Calculated properties

formula & functional & remark & result \\
\hline
elementary step (CH3)3CNH2* + * → (CH3)3CNH* + H* on Mo(110) & rev-vdW-DF2 & this method missed its lab check & forward activation barrier from the adsorbed reactant 0.67 eV; energy of the activated complex relative to the reactant in the gas phase -0.67 eV \\
elementary step CH2CHC(CCH)CHC* + * → CHCHC(CCH)CHC* + H* on Ru(10-15) & RPBE//rev-vdW-DF2 & - & forward activation barrier from the adsorbed reactant 0.56 eV \\